| crystal | case | method | multiplicity of the electronic ground state |
|---|---|---|---|
| gaseous Ru(dmbd)⁺ | cation of: (2,3-dimethylbutadiene)ruthenium | ωB97M-V//ωB97X-D3(BJ) | 2 |
| gaseous Rh(iPr-amd)(CO)⁻ | anion of: carbonyl(N,N'-diisopropylacetamidinato)rhodium | ωB97M-V//ωB97X-D3(BJ) | 2 |